First-principles data

OH-terminated β-Ga2O3(010) with 5.8 terminal OH/nm² plus 5.8 bridging OH/nm², reaction O-H* + GaI3 → O-GaI2* + HI (first ligand exchange), 1.37 nm² supercell by r²SCAN+rVV10 => length of the newly formed Ga-O bond in the product 1.90 angstrom